* C10H8Cl2HgN2S2 (C2/c): r2SCAN+rVV10 average atomic basin volume of nitrogen from Bader analysis 14.2 Å^3, average atomic basin volume of hydrogen from Bader analysis 6.6 Å^3, average atomic basin volume of mercury from Bader analysis 22.1 Å^3, average atomic basin volume of carbon from Bader analysis 10.1 Å^3, average atomic basin volume of sulfur from Bader analysis 24.4 Å^3, average atomic basin volume of chlorine from Bader analysis 34.4 Å^3
* ZrCrB (P4/nmm): DFT-r2SCAN average atomic basin volume of zirconium from Bader analysis 14.6 Å^3, average atomic basin volume of chromium from Bader analysis 10.5 Å^3, average atomic basin volume of boron from Bader analysis 13.2 Å^3
* monoclinic Sc₅PS₅ (C2/m): DFT-r2SCAN average atomic basin volume of scandium from Bader analysis 10.4 Å^3, average atomic basin volume of phosphorus from Bader analysis 26.6 Å^3, average atomic basin volume of sulfur from Bader analysis 26.9 Å^3
* orthorhombic AgTe₂F₁₁ (Ima2): DFT-r2SCAN average atomic basin volume of silver from Bader analysis 21.9 Å^3, average atomic basin volume of tellurium from Bader analysis 12.0 Å^3, average atomic basin volume of fluorine from Bader analysis 16.0 Å^3
* orthorhombic CoMoTeO₆ (P2₁2₁2): r2SCAN+U+rVV10 average atomic basin volume of cobalt from Bader analysis 9.5 Å^3, average atomic basin volume of molybdenum from Bader analysis 10.0 Å^3, average atomic basin volume of tellurium from Bader analysis 15.2 Å^3, average atomic basin volume of oxygen from Bader analysis 13.5 Å^3
* tetragonal intermetallic MoRhPt (I4mm): DFT-r2SCAN average atomic basin volume of molybdenum from Bader analysis 12.6 Å^3, average atomic basin volume of rhodium from Bader analysis 14.8 Å^3, average atomic basin volume of platinum from Bader analysis 16.8 Å^3
* monoclinic barium indium fluoride BaInF₅ (P2₁/c): DFT-r2SCAN average atomic basin volume of barium from Bader analysis 23.8 Å^3, average atomic basin volume of indium from Bader analysis 11.4 Å^3, average atomic basin volume of fluorine from Bader analysis 15.6 Å^3
* orthorhombic cesium gold hydride Cs₇Au₅H₂ (Immm): DFT-r2SCAN average atomic basin volume of cesium from Bader analysis 39.4 Å^3, average atomic basin volume of gold from Bader analysis 46.6 Å^3, average atomic basin volume of hydrogen from Bader analysis 10.2 Å^3